Relaxed structures from a DFT study of S substituting for Ir at the metastable form of the coincidence interface of IrAl(110) with O-terminated α-quartz SiO2(0001)

They can include metastable forms and reference structures, such as a clean host or a free molecule. Learned potentials proposed many of the starting structures, and made any amorphous part.

A periodic cell (Al63Ir62O72SSi30), relaxed in r2SCAN with the first 38 atoms held:
228
Lattice="0 8.4671 0 -14.9678 0 0 -0.5957 -0.9874 24.3808" pbc="T T T"
Al -13.239 5.797 0.033
Ir -11.657 3.868 0.146
Al -4.309 5.951 0.081
Ir -5.744 3.912 0.221
Ir -14.895 3.961 0.208
Ir -8.651 4.042 0.193
Ir -2.749 4.044 0.239
Ir -8.664 8.09 0.151
Ir -14.698 8.233 0.214
Ir -11.919 8.235 0.2
Ir -2.847 8.153 0.22
Ir -5.692 8.268 0.215
Si -12.256 1.557 21.5
Si -9.775 5.786 21.554
Si -14.774 5.717 21.72
Si -7.332 1.705 21.752
Si -2.222 1.683 21.795
Si -4.748 5.97 21.777
O -13.635 0.93 21.986
O -1.036 4.882 22.315
O -11.019 5.281 22.415
O -5.954 1.797 22.627
O -8.52 5.962 22.594
O -3.39 6.124 22.657
O -8.517 1.455 22.835
O -11.308 1.643 22.833
O -3.344 1.231 22.923
O -0.981 1.627 22.895
O -5.862 5.511 22.922
O -13.757 5.891 22.994
Al -14.227 0.885 23.607
Al -2.142 5.131 23.638
Al -4.931 0.855 23.801
Al -7.631 5.021 23.814
Al -10.921 5.033 24.148
Al -10.831 0.613 24.221
Al -1.972 0.691 24.34
Al -7.91 0.736 24.374
Al -13.239 3.763 2.091
Al -10.237 3.791 2.135
Al -10.264 8.016 2.078
Ir -14.773 1.713 2.201
Ir -11.738 1.671 2.184
Ir -8.771 1.662 2.159
Ir -5.776 1.685 2.221
Ir -2.788 1.678 2.199
Al -7.26 3.799 2.178
Al -4.267 3.779 2.198
Al -1.302 3.814 2.23
Ir -14.746 5.908 2.185
Ir -11.76 5.903 2.154
Ir -8.774 5.917 2.183
Ir -5.779 5.914 2.202
Ir -2.769 5.938 2.24
Al -13.278 8.044 2.215
Al -7.258 8.011 2.172
Al -4.277 8.043 2.229
Al -1.271 8.021 2.15
Al -13.256 1.691 4.239
Al -10.268 1.68 4.241
Al -13.267 5.916 4.232
Al -10.257 5.919 4.229
Al -7.263 1.681 4.268
Al -4.277 1.684 4.295
Al -1.296 1.689 4.266
Ir -14.748 3.796 4.303
Ir -11.758 3.802 4.268
Ir -8.766 3.782 4.28
Ir -5.769 3.794 4.307
Ir -2.787 3.802 4.322
Al -7.279 5.919 4.252
Al -4.271 5.923 4.263
Al -1.268 5.928 4.276
Ir -14.764 8.045 4.305
Ir -11.758 8.017 4.276
Ir -8.77 8.037 4.284
Ir -5.776 8.027 4.319
Ir -2.77 8.035 4.33
Ir -11.768 1.679 6.338
Ir -11.76 5.91 6.345
Ir -8.76 5.911 6.346
Ir -14.758 1.675 6.383
Ir -8.764 1.682 6.377
Ir -5.768 1.679 6.405
Ir -2.784 1.686 6.408
Al -13.264 3.803 6.404
Al -10.261 3.793 6.406
Al -7.259 3.79 6.402
Al -1.27 3.797 6.426
Ir -14.751 5.925 6.374
Ir -5.752 5.899 6.368
Ir -2.771 5.911 6.389
Al -13.265 8.03 6.428
Al -10.271 8.038 6.388
Al -7.268 8.043 6.43
Al -4.253 8.047 6.441
Al -4.273 3.786 6.452
Al -1.291 8.043 6.475
Ir -11.754 3.804 8.435
Al -10.247 5.931 8.441
Al -13.248 1.706 8.467
Al -10.327 1.69 8.47
Al -1.311 1.676 8.544
Ir -14.767 3.815 8.471
Ir -8.742 3.802 8.461
Ir -5.813 3.817 8.515
Ir -2.771 3.791 8.498
Al -13.283 5.908 8.512
Al -7.274 5.946 8.459
Al -4.238 5.944 8.507
Al -1.271 5.947 8.519
Ir -14.729 8.032 8.532
Ir -11.76 8.032 8.457
Ir -8.782 8.066 8.452
Ir -5.772 8.084 8.481
Ir -2.806 8.058 8.524
Al -7.24 1.72 8.632
Al -4.338 1.686 8.693
Ir -11.732 5.825 10.45
Ir -14.719 1.663 10.466
Ir -8.725 5.946 10.475
Ir -5.779 5.972 10.465
Al -7.268 8.027 10.547
Ir -9.032 1.648 10.555
Ir -11.807 1.756 10.576
Ir -14.748 5.936 10.587
Ir -2.712 5.988 10.563
Ir -2.861 1.609 10.694
Al -10.211 3.872 10.653
Al -4.234 3.869 10.662
Ir -13.231 -0.404 10.861
Ir -7.022 3.61 10.941
Ir -1.178 3.79 10.899
Al -13.308 3.736 11.204
Al -10.408 7.847 11.211
Al -1.132 -0.376 11.318
Al -4.188 7.825 11.261
S -7.004 1.497 11.836
Al -4.566 1.653 12.486
Al -7.268 5.764 12.496
Al -12.869 6.055 12.584
Al -10.309 1.672 12.656
Al -1.94 5.221 12.812
Al -1.133 2.215 12.858
O -4.813 -0.083 13.012
O -13.155 4.272 13.014
O -10.423 -0.091 13.055
O -1.07 0.279 13.102
O -7.672 4.169 13.098
O -2.292 3.703 13.734
O -6.839 6.811 13.772
O -9.677 2.586 13.944
O -14.814 2.483 14.011
O -4.585 2.511 13.967
O -1.983 6.48 14
O -12.219 6.681 14.043
Si -5.812 -0.557 14.285
Si -13.799 3.634 14.417
Si -8.559 3.656 14.366
Si -11.2 7.841 14.428
Si -1.329 7.856 14.486
Si -3.575 3.471 14.739
O -6.645 0.682 14.896
O -11.971 0.671 14.993
O -9.301 4.958 14.97
O -4.333 4.84 15.115
O -14.553 4.901 15.085
O -2.246 0.406 15.352
O -12.644 3.123 15.44
O -15.031 7.452 15.443
O -7.522 3.096 15.475
O -10.071 7.393 15.49
O -4.875 7.361 15.478
Si -6.98 1.712 16.093
O -2.921 2.861 16.078
Si -12.122 1.77 16.171
Si -9.528 6.021 16.154
Si -4.51 5.991 16.234
Si -14.582 6.074 16.194
Si -2.273 1.469 16.567
O -10.687 1.981 16.881
O -13.132 6.282 16.863
O -8.142 6.297 16.933
O -5.638 1.985 16.961
O -3.134 6.225 17.024
O -8.143 1.13 17.056
O -0.801 1.757 17.132
O -10.627 5.46 17.192
O -13.188 1.262 17.284
O -5.642 5.587 17.314
O -0.639 5.613 17.37
O -3.263 0.937 17.723
Si -9.527 1.39 17.846
Si -12.043 5.714 17.917
Si -7.09 5.72 18.007
Si -14.547 1.437 18.134
Si -2.058 5.768 18.121
Si -4.716 1.477 18.183
O -9.953 -0.038 18.47
O -12.508 4.298 18.533
O -7.538 4.27 18.554
O -5.424 0.224 18.881
O -2.542 4.406 18.858
O -14.896 0.087 18.957
O -9.314 2.438 19.06
O -11.894 6.795 19.105
O -14.414 2.648 19.193
O -4.52 2.682 19.244
O -7.036 6.698 19.302
O -1.958 6.899 19.263
Si -10.865 -0.577 19.692
Si -8.47 3.638 19.715
Si -13.361 3.73 19.779
Si -3.551 3.759 19.939
Si -6.257 -0.552 20
Si -0.981 -0.533 20.013
O -11.644 0.675 20.307
O -9.434 4.749 20.351
O -14.154 4.953 20.453
O -4.512 4.864 20.634
O -7.276 0.45 20.733
O -1.944 0.604 20.655
O -12.42 3.047 20.888
O -7.53 3.066 20.913
O -9.983 7.231 20.861
O -2.673 3.046 21.104
O -5.211 7.356 21.117
O -15.195 7.189 21.217

A periodic cell (Al63Ir62O72SSi30), relaxed in r2SCAN with the first 38 atoms held:
228
Lattice="0 8.4671 0 -14.9678 0 0 -0.5957 -0.9874 24.3808" pbc="T T T"
Al -13.239 5.797 0.033
Ir -11.657 3.868 0.146
Al -4.309 5.951 0.081
Ir -5.744 3.912 0.221
Ir -14.895 3.961 0.208
Ir -8.651 4.042 0.193
Ir -2.749 4.044 0.239
Ir -8.664 8.09 0.151
Ir -14.698 8.233 0.214
Ir -11.919 8.235 0.2
Ir -2.847 8.153 0.22
Ir -5.692 8.268 0.215
Si -12.256 1.557 21.5
Si -9.775 5.786 21.554
Si -14.774 5.717 21.72
Si -7.332 1.705 21.752
Si -2.222 1.683 21.795
Si -4.748 5.97 21.777
O -13.635 0.93 21.986
O -1.036 4.882 22.315
O -11.019 5.281 22.415
O -5.954 1.797 22.627
O -8.52 5.962 22.594
O -3.39 6.124 22.657
O -8.517 1.455 22.835
O -11.308 1.643 22.833
O -3.344 1.231 22.923
O -0.981 1.627 22.895
O -5.862 5.511 22.922
O -13.757 5.891 22.994
Al -14.227 0.885 23.607
Al -2.142 5.131 23.638
Al -4.931 0.855 23.801
Al -7.631 5.021 23.814
Al -10.921 5.033 24.148
Al -10.831 0.613 24.221
Al -1.972 0.691 24.34
Al -7.91 0.736 24.374
Al -13.244 3.772 2.091
Al -10.243 3.799 2.133
Al -10.271 8.022 2.076
Al -1.276 8.029 2.147
Ir -14.777 1.721 2.194
Ir -11.749 1.677 2.182
Ir -8.78 1.669 2.153
Ir -5.782 1.695 2.216
Ir -2.793 1.687 2.192
Al -7.264 3.81 2.176
Al -4.274 3.791 2.198
Al -1.307 3.823 2.228
Ir -14.754 5.915 2.181
Ir -11.77 5.909 2.156
Ir -8.784 5.924 2.18
Ir -5.786 5.923 2.2
Ir -2.775 5.945 2.244
Al -7.265 8.018 2.171
Al -13.282 8.05 2.213
Al -4.284 8.05 2.226
Al -13.264 1.702 4.241
Al -10.29 1.689 4.232
Al -13.283 5.928 4.239
Al -10.27 5.928 4.229
Al -7.296 5.932 4.249
Al -7.276 1.694 4.252
Al -4.284 1.701 4.279
Al -1.3 1.705 4.25
Ir -14.757 3.812 4.297
Ir -11.772 3.812 4.269
Ir -8.78 3.792 4.272
Ir -5.779 3.815 4.309
Ir -2.796 3.819 4.322
Al -4.282 5.938 4.273
Al -1.277 5.94 4.283
Ir -11.772 8.025 4.28
Ir -8.788 8.048 4.279
Ir -5.787 8.04 4.311
Ir -14.774 8.053 4.294
Ir -2.781 8.05 4.325
Ir -8.791 5.917 6.342
Ir -14.776 1.689 6.355
Ir -11.781 1.687 6.356
Ir -8.79 1.694 6.351
Ir -5.777 1.702 6.38
Ir -2.789 1.717 6.392
Al -13.274 3.816 6.397
Al -10.288 3.807 6.397
Al -7.279 3.811 6.389
Al -1.286 3.827 6.425
Ir -14.771 5.945 6.38
Ir -11.782 5.921 6.355
Ir -5.784 5.93 6.371
Ir -2.779 5.935 6.405
Al -13.275 8.046 6.42
Al -10.302 8.043 6.397
Al -7.289 8.052 6.414
Al -4.267 8.062 6.434
Al -4.279 3.821 6.466
Al -1.314 8.058 6.451
Ir -14.774 3.836 8.429
Ir -8.818 8.052 8.427
Al -13.26 1.734 8.5
Al -10.296 1.692 8.483
Al -7.287 1.693 8.469
Ir -11.77 3.814 8.452
Ir -8.752 3.826 8.466
Ir -5.836 3.836 8.508
Ir -2.77 3.859 8.527
Al -13.304 5.918 8.547
Al -10.289 5.934 8.469
Al -7.304 5.968 8.468
Al -4.294 5.96 8.489
Ir -11.805 8.016 8.498
Ir -14.762 8.094 8.475
Ir -5.772 8.074 8.46
Ir -2.797 8.094 8.508
Al -4.26 1.728 8.575
Al -1.343 1.726 8.56
Al -1.246 5.99 8.659
Ir -11.712 1.632 10.541
Ir -8.826 1.605 10.49
Ir -5.789 1.675 10.524
Ir -14.783 1.82 10.494
Ir -8.782 6.036 10.49
Ir -5.855 6.001 10.474
Al -7.309 -0.368 10.65
Al -10.177 3.826 10.609
Ir -11.745 5.824 10.582
Ir -2.885 6.096 10.573
Al -4.346 3.918 10.664
Ir -13.499 8.02 10.748
Ir -2.799 1.791 10.755
Ir -7.346 3.789 10.886
Ir -0.695 4.519 10.897
Al -10.411 7.88 11.206
Al -1.331 -0.236 11.309
Al -13.109 3.512 11.301
Al -4.424 7.943 11.274
S -14.086 6.017 11.505
Al -7.249 5.782 12.525
Al -10.112 1.663 12.577
Al -4.491 1.662 12.647
Al -1.264 2.752 12.616
Al -2.252 5.496 12.823
Al -12.137 5.514 12.899
O -0.856 -0.208 13.009
O -10.382 -0.061 13.07
O -4.81 -0.07 13.123
O -7.568 4.139 13.111
O -12.88 3.915 13.168
O -2.453 3.882 13.587
O -6.845 6.812 13.824
O -15.02 2.544 13.883
O -9.634 2.625 13.907
O -4.564 2.499 14.13
O -11.881 6.523 14.215
O -2.241 6.485 14.228
Si -5.84 -0.54 14.351
Si -8.51 3.677 14.362
Si -13.873 3.486 14.458
Si -11.026 7.844 14.489
Si -1.327 7.786 14.473
Si -3.561 3.547 14.776
O -6.698 0.729 14.873
O -9.259 5.004 14.924
O -14.484 4.869 15.032
O -11.958 0.541 15.081
O -2.135 0.535 15.204
O -4.376 4.867 15.186
O -7.525 3.135 15.522
O -15.084 7.369 15.499
O -9.834 7.491 15.519
O -12.863 2.906 15.577
O -4.961 7.4 15.6
O -2.707 2.987 16.019
Si -6.97 1.739 16.107
Si -9.439 6.049 16.148
Si -14.586 5.995 16.195
Si -12.136 1.633 16.259
Si -4.498 6.029 16.302
Si -2.161 1.531 16.472
O -10.678 1.96 16.877
O -5.609 1.983 16.949
O -13.146 6.225 16.876
O -8.058 6.237 16.945
O -3.102 6.272 17.048
O -8.113 1.157 17.092
O -0.69 1.718 17.089
O -10.605 5.517 17.131
O -13.104 1.09 17.433
O -0.637 5.485 17.359
O -5.566 5.565 17.424
O -3.2 1.01 17.603
Si -9.51 1.398 17.861
Si -12.011 5.717 17.904
Si -4.655 1.464 18.144
Si -7.034 5.699 18.061
Si -2.037 5.735 18.12
Si -14.506 1.403 18.171
O -9.92 -0.032 18.488
O -12.428 4.303 18.56
O -7.497 4.256 18.604
O -5.324 0.183 18.847
O -2.565 4.387 18.848
O -14.909 0.097 19.021
O -9.325 2.458 19.067
O -11.869 6.809 19.081
O -4.498 2.642 19.245
O -14.377 2.669 19.164
O -7.02 6.717 19.322
O -1.912 6.853 19.272
Si -10.853 -0.569 19.695
Si -8.471 3.643 19.736
Si -13.333 3.746 19.778
Si -3.559 3.746 19.941
Si -6.205 -0.533 19.98
Si -0.996 -0.547 20.045
O -11.637 0.682 20.305
O -9.441 4.767 20.336
O -14.143 4.969 20.443
O -4.521 4.849 20.641
O -7.223 0.494 20.685
O -1.985 0.58 20.666
O -12.422 3.052 20.904
O -9.986 7.238 20.875
O -7.557 3.083 20.952
O -2.663 3.047 21.103
O -5.19 7.364 21.119
O -15.209 7.197 21.258

A periodic cell (Al63Ir62O72SSi30), relaxed in r2SCAN with the first 38 atoms held:
228
Lattice="0 8.4671 0 -14.9678 0 0 -0.5957 -0.9874 24.3808" pbc="T T T"
Al -13.239 5.797 0.033
Ir -11.657 3.868 0.146
Al -4.309 5.951 0.081
Ir -5.744 3.912 0.221
Ir -14.895 3.961 0.208
Ir -8.651 4.042 0.193
Ir -2.749 4.044 0.239
Ir -8.664 8.09 0.151
Ir -14.698 8.233 0.214
Ir -11.919 8.235 0.2
Ir -2.847 8.153 0.22
Ir -5.692 8.268 0.215
Si -12.256 1.557 21.5
Si -9.775 5.786 21.554
Si -14.774 5.717 21.72
Si -7.332 1.705 21.752
Si -2.222 1.683 21.795
Si -4.748 5.97 21.777
O -13.635 0.93 21.986
O -1.036 4.882 22.315
O -11.019 5.281 22.415
O -5.954 1.797 22.627
O -8.52 5.962 22.594
O -3.39 6.124 22.657
O -8.517 1.455 22.835
O -11.308 1.643 22.833
O -3.344 1.231 22.923
O -0.981 1.627 22.895
O -5.862 5.511 22.922
O -13.757 5.891 22.994
Al -14.227 0.885 23.607
Al -2.142 5.131 23.638
Al -4.931 0.855 23.801
Al -7.631 5.021 23.814
Al -10.921 5.033 24.148
Al -10.831 0.613 24.221
Al -1.972 0.691 24.34
Al -7.91 0.736 24.374
Al -13.243 3.765 2.094
Al -10.245 3.793 2.135
Al -10.272 8.016 2.077
Ir -14.773 1.713 2.208
Ir -11.75 1.672 2.184
Ir -8.78 1.664 2.15
Ir -5.777 1.69 2.212
Ir -2.783 1.682 2.194
Al -7.263 3.804 2.173
Al -4.267 3.783 2.196
Al -1.3 3.816 2.232
Ir -14.748 5.908 2.193
Ir -11.77 5.904 2.157
Ir -8.784 5.919 2.177
Ir -5.783 5.917 2.195
Ir -2.768 5.939 2.241
Al -13.282 8.043 2.218
Al -7.262 8.012 2.167
Al -4.276 8.045 2.225
Al -1.27 8.023 2.151
Al -10.288 1.681 4.228
Al -7.272 1.685 4.244
Al -13.277 5.917 4.247
Al -10.268 5.92 4.226
Al -7.289 5.923 4.242
Al -13.263 1.691 4.258
Al -4.274 1.69 4.275
Al -1.29 1.692 4.266
Ir -14.752 3.797 4.321
Ir -11.773 3.804 4.274
Ir -8.776 3.784 4.267
Ir -5.775 3.805 4.3
Ir -2.788 3.806 4.32
Al -4.278 5.927 4.261
Al -1.271 5.929 4.286
Ir -14.766 8.044 4.321
Ir -11.77 8.017 4.283
Ir -8.783 8.039 4.272
Ir -5.781 8.031 4.303
Ir -2.77 8.039 4.324
Ir -8.781 1.687 6.341
Ir -8.777 5.904 6.332
Ir -14.768 1.675 6.416
Ir -11.77 1.676 6.352
Ir -5.771 1.685 6.37
Ir -2.783 1.697 6.388
Al -13.276 3.8 6.437
Al -10.281 3.794 6.388
Al -7.262 3.798 6.384
Al -4.288 3.802 6.444
Al -1.285 3.802 6.433
Ir -14.766 5.929 6.41
Ir -11.777 5.91 6.355
Ir -5.776 5.916 6.366
Ir -2.78 5.914 6.385
Al -10.286 8.034 6.385
Al -7.278 8.038 6.405
Al -4.26 8.044 6.421
Al -13.274 8.034 6.458
Al -1.288 8.045 6.475
Ir -11.732 3.79 8.446
Ir -8.729 3.816 8.45
Al -10.264 5.928 8.435
Ir -8.792 8.043 8.413
Al -13.225 1.714 8.496
Al -10.273 1.683 8.487
Al -7.279 1.678 8.456
Ir -14.812 3.828 8.481
Ir -5.825 3.816 8.517
Ir -2.823 3.806 8.484
Al -13.267 5.904 8.53
Al -4.284 5.941 8.496
Al -7.283 5.95 8.471
Ir -11.765 8.035 8.487
Ir -5.761 8.051 8.456
Ir -2.79 8.058 8.478
Al -4.275 1.686 8.559
Al -1.34 1.694 8.594
Al -1.322 5.941 8.576
Ir -14.758 8.045 8.583
Ir -8.805 1.571 10.495
Ir -14.7 1.705 10.502
Ir -5.806 1.677 10.52
Ir -11.726 5.777 10.489
Ir -5.833 5.966 10.483
Ir -8.784 6.063 10.483
Al -7.268 -0.386 10.64
Ir -11.678 1.695 10.581
Al -10.074 3.843 10.633
Ir -14.746 5.92 10.585
Ir -2.839 6.084 10.59
Ir -2.864 1.545 10.729
Al -4.234 3.876 10.656
Ir -13.212 -0.43 10.874
Ir -7.358 3.782 10.886
S -15.235 3.799 11.225
Al -1.133 -0.389 11.285
Al -10.468 7.851 11.255
Al -4.405 7.9 11.278
Al -12.806 3.672 11.431
Al -7.263 5.781 12.518
Al -10.084 1.64 12.597
Al -4.537 1.641 12.633
Al -12.83 6.073 12.634
Al -1.201 2.1 12.809
Al -2.255 5.405 12.786
O -10.358 -0.082 13.081
O -4.844 -0.087 13.12
O -1.002 0.205 13.099
O -7.57 4.137 13.106
O -13.027 4.271 13.16
O -2.347 3.783 13.546
O -6.89 6.816 13.825
O -9.59 2.583 13.925
O -14.898 2.525 13.96
O -4.54 2.507 14.102
O -2.079 6.52 14.087
O -12.184 6.727 14.074
Si -5.876 -0.542 14.346
Si -8.506 3.675 14.364
Si -11.157 7.88 14.45
Si -13.852 3.619 14.463
Si -1.335 7.868 14.509
Si -3.504 3.544 14.716
O -6.708 0.739 14.874
O -9.274 4.988 14.918
O -11.946 0.691 15.023
O -14.602 4.905 15.094
O -4.276 4.91 15.087
O -2.216 0.505 15.31
O -12.768 3.076 15.54
O -7.504 3.157 15.526
O -15.059 7.449 15.482
O -10.033 7.417 15.513
O -4.976 7.392 15.578
O -2.726 2.998 16.016
Si -6.98 1.75 16.108
Si -9.512 6.019 16.136
Si -12.125 1.754 16.223
Si -14.607 6.064 16.217
Si -4.519 6.009 16.256
Si -2.195 1.563 16.534
O -10.677 2.014 16.894
O -13.149 6.255 16.87
O -8.131 6.265 16.933
O -5.619 1.981 16.953
O -8.132 1.166 17.082
O -0.713 1.762 17.103
O -10.633 5.442 17.145
O -3.152 6.27 17.053
O -5.633 5.507 17.312
O -13.127 1.186 17.365
O -0.659 5.606 17.395
O -3.21 1.061 17.681
Si -9.525 1.408 17.862
Si -12.034 5.701 17.902
Si -7.075 5.697 18.008
Si -2.08 5.769 18.138
Si -14.513 1.415 18.159
Si -4.687 1.49 18.174
O -9.948 -0.027 18.47
O -12.49 4.291 18.542
O -7.532 4.261 18.578
O -2.574 4.395 18.844
O -5.34 0.198 18.863
O -14.921 0.074 18.963
O -9.322 2.44 19.09
O -11.871 6.789 19.082
O -14.395 2.636 19.208
O -4.545 2.675 19.263
O -7.002 6.712 19.273
O -1.977 6.88 19.298
Si -10.861 -0.576 19.688
Si -8.472 3.64 19.734
Si -13.35 3.731 19.786
Si -3.566 3.753 19.944
Si -6.221 -0.541 19.978
Si -0.995 -0.542 20.027
O -11.651 0.668 20.306
O -9.441 4.759 20.345
O -14.151 4.955 20.451
O -4.52 4.862 20.636
O -7.239 0.48 20.693
O -1.957 0.599 20.658
O -12.41 3.051 20.898
O -7.541 3.081 20.941
O -9.982 7.233 20.862
O -2.672 3.045 21.1
O -5.207 7.358 21.118
O -15.196 7.192 21.228

A periodic cell (Al63Ir62O72SSi30), relaxed in r2SCAN with the first 38 atoms held:
228
Lattice="0 8.4671 0 -14.9678 0 0 -0.5957 -0.9874 24.3808" pbc="T T T"
Al -13.239 5.797 0.033
Ir -11.657 3.868 0.146
Al -4.309 5.951 0.081
Ir -5.744 3.912 0.221
Ir -14.895 3.961 0.208
Ir -8.651 4.042 0.193
Ir -2.749 4.044 0.239
Ir -8.664 8.09 0.151
Ir -14.698 8.233 0.214
Ir -11.919 8.235 0.2
Ir -2.847 8.153 0.22
Ir -5.692 8.268 0.215
Si -12.256 1.557 21.5
Si -9.775 5.786 21.554
Si -14.774 5.717 21.72
Si -7.332 1.705 21.752
Si -2.222 1.683 21.795
Si -4.748 5.97 21.777
O -13.635 0.93 21.986
O -1.036 4.882 22.315
O -11.019 5.281 22.415
O -5.954 1.797 22.627
O -8.52 5.962 22.594
O -3.39 6.124 22.657
O -8.517 1.455 22.835
O -11.308 1.643 22.833
O -3.344 1.231 22.923
O -0.981 1.627 22.895
O -5.862 5.511 22.922
O -13.757 5.891 22.994
Al -14.227 0.885 23.607
Al -2.142 5.131 23.638
Al -4.931 0.855 23.801
Al -7.631 5.021 23.814
Al -10.921 5.033 24.148
Al -10.831 0.613 24.221
Al -1.972 0.691 24.34
Al -7.91 0.736 24.374
Ir -8.774 1.661 2.146
Al -13.246 3.762 2.089
Al -10.24 3.79 2.129
Ir -11.769 5.901 2.148
Al -10.269 8.013 2.07
Ir -14.779 1.713 2.201
Ir -11.748 1.671 2.174
Ir -5.771 1.686 2.216
Ir -2.785 1.677 2.204
Al -7.256 3.8 2.174
Al -4.266 3.779 2.201
Al -1.303 3.813 2.234
Ir -14.755 5.905 2.191
Ir -8.775 5.915 2.174
Ir -5.773 5.912 2.203
Al -13.286 8.04 2.21
Al -7.254 8.006 2.164
Al -4.273 8.038 2.229
Al -1.274 8.016 2.15
Ir -2.771 5.929 2.255
Al -13.261 1.689 4.237
Al -10.284 1.678 4.216
Al -7.27 1.678 4.241
Al -13.285 5.914 4.236
Al -10.266 5.915 4.207
Al -7.273 5.916 4.244
Al -4.27 1.681 4.286
Al -1.291 1.686 4.269
Ir -14.756 3.793 4.312
Ir -11.77 3.801 4.255
Ir -8.77 3.779 4.261
Ir -5.767 3.795 4.311
Ir -2.787 3.8 4.346
Al -4.269 5.92 4.288
Al -1.276 5.925 4.303
Ir -14.77 8.044 4.304
Ir -11.769 8.015 4.261
Ir -8.776 8.034 4.26
Ir -5.774 8.022 4.308
Ir -2.77 8.026 4.341
Ir -11.769 1.676 6.331
Ir -8.784 1.679 6.333
Ir -11.773 5.908 6.323
Ir -8.777 5.896 6.31
Al -10.285 8.032 6.344
Ir -14.752 1.673 6.389
Ir -5.774 1.667 6.373
Ir -2.779 1.669 6.412
Al -13.255 3.803 6.4
Al -10.28 3.786 6.375
Al -7.267 3.788 6.383
Al -1.275 3.803 6.448
Ir -14.761 5.928 6.395
Ir -5.767 5.905 6.385
Al -13.277 8.029 6.42
Al -7.275 8.028 6.397
Al -4.268 8.025 6.44
Al -4.285 3.799 6.466
Ir -2.776 5.914 6.45
Al -1.261 8.032 6.48
Ir -14.729 3.824 8.447
Ir -11.73 3.804 8.434
Al -10.262 5.915 8.387
Al -7.339 5.942 8.431
Ir -11.759 8.026 8.41
Ir -8.817 8.04 8.384
Al -13.224 1.702 8.499
Al -10.312 1.681 8.482
Al -7.294 1.67 8.45
Al -4.323 1.698 8.544
Ir -8.744 3.799 8.457
Ir -5.843 3.811 8.509
Ir -2.776 3.812 8.54
Al -13.269 5.903 8.523
Ir -5.775 8.018 8.467
Ir -2.759 8.079 8.54
Al -1.224 1.7 8.574
Al -4.236 5.949 8.643
Ir -14.708 8.025 8.557
Al -1.287 5.931 8.694
Ir -11.684 5.863 10.437
Ir -8.869 1.567 10.479
Ir -5.842 1.618 10.53
Ir -5.955 5.89 10.458
Ir -8.855 6.019 10.471
Al -7.41 -0.41 10.572
Ir -14.657 1.835 10.55
Ir -11.706 1.809 10.609
Ir -2.852 1.764 10.623
Al -10.126 3.853 10.65
Al -4.321 3.932 10.657
Ir -14.622 5.886 10.703
Ir -13.046 -0.337 10.85
Ir -1.296 3.986 10.812
Ir -7.411 3.726 10.922
S -2.675 7.933 10.891
Al -13.112 3.772 11.266
Al -10.378 7.906 11.259
Al -4.899 7.794 11.418
Al -0.432 -0.313 11.601
Al -7.284 5.789 12.524
Al -10.068 1.687 12.608
Al -4.607 1.672 12.603
Al -12.839 6.135 12.59
Al -0.97 2.298 12.791
Al -1.561 5.201 12.858
O -10.339 -0.034 13.088
O -7.584 4.149 13.128
O -12.955 4.324 13.059
O -4.88 -0.069 13.178
O -0.926 0.391 13.224
O -2.146 3.765 13.782
O -1.955 6.58 13.836
O -6.945 6.854 13.83
O -14.692 2.587 13.979
O -9.595 2.602 13.961
O -4.468 2.58 14.025
O -12.188 6.78 14.043
Si -11.16 -0.541 14.442
Si -5.929 -0.531 14.399
Si -13.678 3.713 14.424
Si -8.517 3.7 14.394
Si -1.345 -0.558 14.511
Si -3.45 3.556 14.762
O -6.722 0.778 14.902
O -9.285 5.018 14.931
O -11.939 0.748 15.013
O -14.51 4.992 15.003
O -4.228 4.923 15.123
O -2.324 0.415 15.355
O -12.608 3.208 15.532
O -10.049 7.448 15.516
O -15.105 7.465 15.513
O -7.516 3.188 15.561
O -5.033 7.377 15.617
Si -6.988 1.783 16.145
O -2.843 2.919 16.114
Si -9.522 6.054 16.144
Si -12.09 1.823 16.208
Si -14.601 6.08 16.203
Si -4.531 6.003 16.287
Si -2.266 1.486 16.574
O -10.654 2.023 16.916
O -13.165 6.282 16.891
O -8.134 6.287 16.939
O -5.613 2.001 16.967
O -8.121 1.179 17.122
O -0.767 1.692 17.099
O -3.166 6.295 17.08
O -10.641 5.476 17.154
O -13.151 1.281 17.309
O -5.645 5.486 17.336
O -0.682 5.54 17.32
O -3.245 0.976 17.745
Si -9.522 1.402 17.891
Si -12.042 5.717 17.913
Si -7.094 5.689 18.017
Si -14.526 1.439 18.136
Si -2.066 5.766 18.126
Si -4.711 1.48 18.2
O -9.95 -0.042 18.471
O -12.491 4.3 18.538
O -7.569 4.247 18.56
O -5.416 0.209 18.867
O -2.57 4.408 18.854
O -14.857 0.101 18.985
O -9.335 2.418 19.133
O -11.886 6.794 19.101
O -14.431 2.677 19.168
O -4.54 2.672 19.276
O -7.022 6.683 19.299
O -1.897 6.889 19.261
Si -10.863 -0.577 19.696
Si -8.48 3.632 19.742
Si -13.365 3.737 19.774
Si -3.562 3.756 19.948
Si -6.253 -0.556 19.995
Si -0.953 -0.524 20.026
O -11.644 0.675 20.305
O -9.444 4.755 20.349
O -14.155 4.965 20.443
O -4.52 4.863 20.636
O -7.268 0.459 20.717
O -1.939 0.604 20.652
O -12.433 3.043 20.882
O -7.527 3.08 20.934
O -9.98 7.233 20.864
O -2.668 3.047 21.102
O -5.209 7.357 21.114
O -15.185 7.198 21.238
